Crystal  Space group  Case  Functional  Remark  Result
WPtSe2Te2  P-3m1  -  rVV10  doubtful: differences from other cells or methods may come from unequal k-meshes, smearings or other settings  shear modulus (Hill average) 23.41 GPa; Young's modulus (Hill average) 59.38 GPa; elastic constant C11 118.1 GPa; elastic constant C12 29.35 GPa; elastic constant C13 29.43 GPa; elastic constant C33 36.44 GPa
NbFe2Co8  C2/m, No. 12  -  PET-OMat-S (machine-learned potential)  -  shear modulus (Hill average) 73.13 GPa; Young's modulus (Hill average) 192.5 GPa; Poisson's ratio (Hill average) 0.316; longitudinal speed of sound in a polycrystal 5.550 km/s; transverse speed of sound in a polycrystal 2.877 km/s; elastic Debye temperature 424.1 K
Cu2ZnGaTe4  Ama2, No. 40  -  MACE-MPA-0 (machine-learned potential)  -  shear modulus (Hill average) 17.88 GPa; Young's modulus (Hill average) 47.38 GPa; highest zone-centre vibration of the computed cell 194.8 cm⁻¹; energy relative to the I-42m order 13.84 meV/atom; Poisson's ratio (Hill average) 0.325; longitudinal speed of sound in a polycrystal 3.485 km/s
AuScO2  R-3m, No. 166  lattice parameters set to AgScO2 values  SevenNet-l3i5 (machine-learned potential)  -  shear modulus (Hill average) 38.25 GPa; Young's modulus (Hill average) 104.4 GPa; elastic constant C11 173.3 GPa; elastic constant C12 77.18 GPa; elastic constant C13 103.2 GPa; elastic constant C33 302.6 GPa
Zn3N2  I4/mmm, No. 139  -  MACE-MPA-0 (machine-learned potential)  -  shear modulus (Hill average) 32.52 GPa; Young's modulus (Hill average) 90.23 GPa; elastic constant C11 253.7 GPa; elastic constant C12 63.36 GPa; elastic constant C13 78.60 GPa; elastic constant C33 253.9 GPa
InAlWSe6  P-31c, No. 163  -  PET-MAD-S 1.6 (machine-learned potential)  -  shear modulus (Hill average) 26.44 GPa; Young's modulus (Hill average) 70.11 GPa; elastic constant C11 123.3 GPa; elastic constant C12 54.90 GPa; elastic constant C13 43.85 GPa; elastic constant C33 85.74 GPa
In8As7Sb  P-4m2, No. 115  -  SevenNet-0 (machine-learned potential)  -  shear modulus (Hill average) 14.79 GPa; Young's modulus (Hill average) 39.48 GPa; elastic constant C11 60.80 GPa; elastic constant C12 27.44 GPa; elastic constant C13 31.23 GPa; elastic constant C33 56.01 GPa
B3Al4As6P  Imm2  -  PET-OMAD-S (machine-learned potential)  -  shear modulus (Hill average) 50.50 GPa; Young's modulus (Hill average) 127.8 GPa; Poisson's ratio (Hill average) 0.266; Vickers hardness (empirical estimate) 7.625 GPa; longitudinal speed of sound in a polycrystal 6.269 km/s; transverse speed of sound in a polycrystal 3.540 km/s
Zn2VSe4  I-4  -  MACE-MPA-0 (machine-learned potential)  -  shear modulus (Hill average) 15.79 GPa; Young's modulus (Hill average) 40.21 GPa; elastic constant C11 42.80 GPa; elastic constant C12 21.43 GPa; elastic constant C13 22.19 GPa; elastic constant C33 49.48 GPa
Ba4SbTe2Br  I4/mmm, No. 139  -  PET-OMAD-S+D3(BJ) (machine-learned potential)  -  shear modulus (Hill average) 16.08 GPa; Young's modulus (Hill average) 41.26 GPa; elastic constant C11 85.88 GPa; elastic constant C12 6.45 GPa; elastic constant C13 6.99 GPa; elastic constant C33 73.37 GPa
In2GaAl2As5  I-4m2, No. 119  lattice parameters set to In2GaAl2Sb5 values  PET-OMAD-S (machine-learned potential)  -  shear modulus (Hill average) 24.78 GPa; Young's modulus (Hill average) 52.54 GPa; elastic constant C11 54.59 GPa; elastic constant C12 -0.77 GPa; elastic constant C13 5.97 GPa; elastic constant C33 47.73 GPa
TaNiGe  P-62m, No. 189  -  SevenNet-0 (machine-learned potential)  -  shear modulus (Hill average) 44.20 GPa; Young's modulus (Hill average) 122.1 GPa; energy relative to the Pnma structure 51.78 meV/atom; Poisson's ratio (Hill average) 0.382; longitudinal speed of sound in a polycrystal 4.384 km/s; transverse speed of sound in a polycrystal 1.919 km/s